We ran PET-OMat-S (machine-learned potential) on the neutral $\mathrm{Pt_{Ti}}$ defect in PtTiSi (space group I$\bar{4}$m2, no. 119) (under -0.8% of biaxial strain in the (001) plane (on the ordered crystal's own axes), 24-atom cell, from the pure elements) and found that its formation energy is 3.32 eV.
When a neutral N interstitial in LiTi3Se6 (space group P-3m1) (30-atom cell, from the pure elements) is calculated with PBE+D3(BJ), the formation energy is 0.77 eV.
We ran PBEsol on the neutral $\mathrm{V_{Ti}}$ defect (site 3 of 3) in Al$_{8}$TaTi$_{3}$ (space group Imm2, no. 44) (24-atom cell, from the pure elements) and found that its formation energy is 2.07 eV.
We ran PBEsol on the neutral $\mathrm{H_{i}}$ defect in ordered Cd$_{0.5}$Hg$_{0.5}$Te (space group P3m1, no. 156) (36-atom cell, from the pure elements) (remark: doubtful) and found that its formation energy is 1.24 eV.
We ran LDA on the neutral $\mathrm{Pt_{Se}}$ defect (site 3 of 6) in PtSnSSe$_{3}$ (space group Pm, no. 6) (24-atom cell, from the pure elements) (remark: doubtful: it includes the strain energy of another functional's geometry) and found that its formation energy is 1.18 eV.
We ran PBE on the neutral $\mathrm{Ca_{Cu}}$ defect in CuCaO$_{2}$ (space group P4/mmm, no. 123) (32-atom cell, from the pure elements) and found that its formation energy is -2.81 eV.
When the neutral $\mathrm{Zr_{Ti}}$ defect in Ti$_{2}$ZrBa$_{3}$O$_{9}$ (space group Amm2, no. 38) (30-atom cell, from the pure elements) is calculated with LDA (remark: doubtful: it includes the strain energy of another functional's geometry), the formation energy is -0.91 eV.
We ran r2SCAN on the neutral $\mathrm{V_{Cl}}$ defect (site 2 of 4) in potassium tetrachloroferrate(III) (KFeCl$_{4}$) (space group P2$_{1}$/c, no. 14) (24-atom cell, from the pure elements) and found that its formation energy is 1.68 eV.
We ran PET-OMAD-S (machine-learned potential) on the neutral $\mathrm{Ta_{Nb}}$ defect in NbTaC (space group P3m1, no. 156) (27-atom cell, from the pure elements) and found that its formation energy is -0.16 eV.
When the neutral $\mathrm{Cu_{Bi}}$ defect in CuBi (space group P6$_{3}$/mmc, no. 194) (32-atom cell, Bi-rich) is calculated with PBE (remark: doubtful), the formation energy is 0.64 eV.
When the neutral $\mathrm{S_{i}}$ defect in ordered GaSe$_{0.5}$S$_{0.5}$ (space group P$\bar{3}$m1, no. 164) (32-atom cell, from the pure elements) is calculated with SevenNet-l3i5 (machine-learned potential) (remark: doubtful: it includes the strain energy of another functional's geometry), the formation energy is 0.92 eV.
When the neutral $\mathrm{V_{N}}$ defect (next to 1 Sc and 4 Y) in AlSc$_{3}$Y$_{2}$N$_{6}$ (space group Cm, no. 8) (36-atom cell, from the pure elements) is calculated with PBE (remark: doubtful: it includes the strain energy of another functional's geometry), the formation energy is 2.89 eV.
We ran LDA on the neutral $\mathrm{V_{O}}$ defect in akimotoite (magnesium metasilicate) (40-atom cell, from the pure elements) and found that its formation energy is 7.14 eV.
When a neutral Nb vacancy in ilmenite-type LiNbO3 (space group R-3) (40-atom cell, from the pure elements) is calculated with r2SCAN (remark: doubtful: it includes the strain energy of another functional's geometry), the formation energy is 17.06 eV.
We ran PET-OMAD-S (machine-learned potential) on a neutral Pd interstitial in BiPd (space group P63/mmc) (32-atom cell, Pd-rich) and found that its formation energy is 0.10 eV.
When the neutral $\mathrm{S_{i}}$ defect in sulphotsumoite (Bi$_{3}$Te$_{2}$S) (36-atom cell, from the pure elements) is calculated with LDA (remark: doubtful: it includes the strain energy of another functional's geometry), the formation energy is 0.78 eV.
When the neutral $\mathrm{V_{As}}$ defect (site 2 of 3) in Al$_{2}$In$_{4}$As$_{3}$Sb$_{3}$ (space group P1, no. 1) (24-atom cell, from the pure elements) is calculated with SevenNet-l3i5 (machine-learned potential), the formation energy is 2.31 eV.
We ran PBEsol on the neutral $\mathrm{V_{O}}$ defect (site 2 of 6) in GaInO$_{3}$ (space group Cm, no. 8) (30-atom cell, from the pure elements) and found that its formation energy is 2.60 eV.
When the neutral $\mathrm{V_{O}}$ defect in cassiterite (tin dioxide) (24-atom cell, O-rich) is calculated with SevenNet-0 (machine-learned potential), the formation energy is 4.35 eV.
We ran r2SCAN on the neutral $\mathrm{In_{Ga}}$ defect in GaIn$_{3}$PSb$_{3}$ (space group Amm2, no. 38) (32-atom cell, from the pure elements) and found that its formation energy is 0.11 eV.
We ran PET-OMat-S+D3(BJ) (machine-learned potential) on the neutral $\mathrm{V_{Br}}$ defect in sodium bromide (NaBr) (space group R$\bar{3}$m, no. 166) (under +1.5% of biaxial strain in the (111) plane, 32-atom cell, Br-rich) and found that its formation energy is 4.22 eV.
We ran PBEsol on a neutral N vacancy in Ni2NH (space group P-4m2) (32-atom cell, from the pure elements) and found that its formation energy is 0.70 eV.
We ran SevenNet-l3i5 (machine-learned potential) on a neutral Ba vacancy in BaCuP (space group P63/mmc) (24-atom cell, from the pure elements) and found that its formation energy is 2.96 eV.
When a neutral Te vacancy in InTe (space group P63/mmc) (32-atom cell, Te-rich) is calculated with PBE+D3 (remark: doubtful: it includes the strain energy of another functional's geometry), the formation energy is 2.07 eV.